Simulation summary

| compound | symmetry | case | functional | remark | result | measured |
|---|---|---|---|---|---|---|
| MoO$_6$W | P4/mmm | - | PET-OMAD-S (machine-learned potential) | - | lowest Γ-point phonon frequency excluding acoustic modes (imaginary reported as negative) -289.7 cm-1 | - |
| Ga$_3$InMg$_2$O$_8$ | R$\bar{3}$m | - | MACE-MPA-0 (machine-learned potential) | - | lowest Γ-point phonon frequency excluding acoustic modes (imaginary reported as negative) 100.7 cm-1 | - |
| cassiterite (tin(IV) oxide) | - | (110)-plane biaxial strain: +2%, cell clamped out of plane | r2SCAN meta-GGA | - | lowest Γ-point phonon frequency excluding acoustic modes (imaginary reported as negative) 142.8 cm-1 | - |
| Hg$_2$Se$_3$TeZn$_2$ | Fmm2 | at the lattice parameters of Cd$_2$Zn$_2$TeSe$_3$ | DFT (PBE) | - | lowest Γ-point phonon frequency excluding acoustic modes (imaginary reported as negative) 26.89 cm-1 | - |
| Sc2CS | R3m | on the lattice of In2CS | PET-MAD-S 1.6 (machine-learned potential) | - | lowest Γ-point phonon frequency excluding acoustic modes (imaginary reported as negative) 82.38 cm-1 | - |
| PtSiTi | F$\bar{4}$3m | - | DFT (PBE) | - | lowest Γ-point phonon frequency excluding acoustic modes (imaginary reported as negative) 247.6 cm-1; ε$_∞$ (isotropic average) 18.27; directionally averaged long-wavelength refractive index 4.274; extraordinary minus ordinary refractive index 0.000 | - |
| RuCu3 | P-6m2 | - | MACE-MPA-0 (machine-learned potential) | - | lowest Γ-point phonon frequency excluding acoustic modes (imaginary reported as negative) 78.87 cm-1 | - |
| SnSiO4 | P2 | - | SevenNet-0+D3(BJ) (machine-learned potential) | - | lowest Γ-point phonon frequency excluding acoustic modes (imaginary reported as negative) 37.85 cm-1 | - |
| rock-salt ScN | Fm-3m | +1% biaxial strain in the (111) plane | DFT (PBE) | - | lowest Γ-point phonon frequency excluding acoustic modes (imaginary reported as negative) 262.5 cm-1 | - |
| Fe$_3$IrNiPt | P4mm | - | SevenNet-l3i5 (machine-learned potential) | not the ground state | lowest Γ-point phonon frequency excluding acoustic modes (imaginary reported as negative) 89.79 cm-1 | - |
| zirconium(IV) silicate | Cmmm | - | DFT (PBE) | - | lowest Γ-point phonon frequency excluding acoustic modes (imaginary reported as negative) 144.4 cm-1; ε$_∞$ (isotropic average) 4.570; directionally averaged long-wavelength refractive index 2.138 | ZrSiO4 (phase not stated): electronic permittivity 3.8 (refractive index squared); ZrSiO4 (zircon, I41/amd): refractive index 1.923 (at 589 nm, approximate) |
| magnesium germanium nitride | R3m | - | DFT (PBEsol) | - | lowest Γ-point phonon frequency excluding acoustic modes (imaginary reported as negative) 151.2 cm-1 | - |
| ClI$_2$K$_3$ | P$\bar{3}$m1 | (11$\bar{2}$0) in-plane biaxial strain of +2.4% | r2SCAN meta-GGA | - | lowest Γ-point phonon frequency excluding acoustic modes (imaginary reported as negative) 40.19 cm-1; ε$_∞$ (isotropic average) 2.572; directionally averaged long-wavelength refractive index 1.604 | - |
| AgO$_2$Y | R$\bar{3}$m | at the lattice parameters of KYO$_2$ | DFT (PBE) | - | lowest Γ-point phonon frequency excluding acoustic modes (imaginary reported as negative) -58.58 cm-1; ε$_∞$ (isotropic average) 5.770; directionally averaged long-wavelength refractive index 2.402 | - |
| MoSTe | R3m | (0001) in-plane biaxial strain of -0.8% | rev-vdW-DF2 | - | lowest Γ-point phonon frequency excluding acoustic modes (imaginary reported as negative) 159.4 cm-1 | - |
| Li3In | Fm-3m | - | revPBE | - | lowest Γ-point phonon frequency excluding acoustic modes (imaginary reported as negative) 206.8 cm-1 | - |
| Sn6SSe3Te2 | C2/m | - | PET-MAD-S 1.6 (machine-learned potential) | - | lowest Γ-point phonon frequency excluding acoustic modes (imaginary reported as negative) -89.97 cm-1 | - |
| PbSnAs2 | R3m | - | PET-OMat-S+D3(BJ) (machine-learned potential) | - | lowest Γ-point phonon frequency excluding acoustic modes (imaginary reported as negative) 22.56 cm-1 | - |
| Ni$_2$PdPt | Pmmm | - | SevenNet-0 (machine-learned potential) | - | lowest Γ-point phonon frequency excluding acoustic modes (imaginary reported as negative) 73.37 cm-1 | - |
| HfTi$_3$ | P4/mmm | - | DFT (PBE) | - | lowest Γ-point phonon frequency excluding acoustic modes (imaginary reported as negative) 97.15 cm-1 | - |
| AlGa$_3$N$_2$P$_2$ | Cmm2 | - | PET-MAD-S 1.6 (machine-learned potential) | - | lowest Γ-point phonon frequency excluding acoustic modes (imaginary reported as negative) 131.7 cm-1 | - |
| CoCuNi | Cm | - | MACE-MPA-0 (machine-learned potential) | - | lowest Γ-point phonon frequency excluding acoustic modes (imaginary reported as negative) 119.9 cm-1 | - |
| 2H-zinc monoselenide | - | (0001) in-plane biaxial strain of +3% | r2SCAN meta-GGA | - | lowest Γ-point phonon frequency excluding acoustic modes (imaginary reported as negative) 55.57 cm-1 | - |
| PbSeTeZn | R3m | - | r2SCAN meta-GGA | - | lowest Γ-point phonon frequency excluding acoustic modes (imaginary reported as negative) 24.43 cm-1 | - |
| Al$_2$Ni | I4/mmm | (001) in-plane biaxial strain of +1% | DFT (PBEsol) | - | lowest Γ-point phonon frequency excluding acoustic modes (imaginary reported as negative) 203.7 cm-1 | - |
| HgSSeZn | P3m1 | - | Stillinger-Weber (force field) | - | lowest Γ-point phonon frequency excluding acoustic modes (imaginary reported as negative) 39.06 cm-1 | - |
| HfO$_8$SiZr$_2$ | Cmmm | - | MACE-MPA-0 (machine-learned potential) | - | lowest Γ-point phonon frequency excluding acoustic modes (imaginary reported as negative) 55.87 cm-1 | - |
| Sr2HfZrO6 | I4/m | - | MACE-MPA-0+D3(BJ) (machine-learned potential) | - | lowest Γ-point phonon frequency excluding acoustic modes (imaginary reported as negative) -84.42 cm-1 | - |
| Cd$_4$PbSe$_5$ | C2/m | - | SevenNet-l3i5 (machine-learned potential) | - | lowest Γ-point phonon frequency excluding acoustic modes (imaginary reported as negative) 35.77 cm-1 | - |
| AlInN$_2$ | Cmmm | at the lattice parameters of ScInN$_2$ | DFT (PBEsol) | - | lowest Γ-point phonon frequency excluding acoustic modes (imaginary reported as negative) -233.6 cm-1 | - |
| GeBi2Te4 | - | sheet, -1.6% biaxial strain in its plane | MACE-MPA-0 (machine-learned potential) | - | lowest Γ-point phonon frequency excluding acoustic modes (imaginary reported as negative) 25.48 cm-1 | - |
| antifluorite dicopper telluride | - | - | DFT (PBE) | - | lowest Γ-point phonon frequency excluding acoustic modes (imaginary reported as negative) 90.71 cm-1 | - |